Computed values

Task: estimate the DFT-PBEsol result for the Hf-V-W compound Hf2V2W3 (space group R-3m, #166).
Answer: V/N 16.1 A^3/atom

Task: estimate the rSCAN result for Tl2H2I3Br (space group Fmm2) (remark: doubtful: it includes the strain energy of another functional's geometry).
Answer: formation energy -0.55 eV per atom